Computed values

We ran DSH on Rb3GaH6 (space group Fm-3m) and found that its calculated bandgap is 4.13 eV.

In experiments on PdTe (P63/mmc), the band gap is 0 eV (NiAs type, a metal, no gap). When kotulskite (PdTe) (space group P63/mmc) is calculated with r2SCAN, the calculated bandgap is 0.00 eV.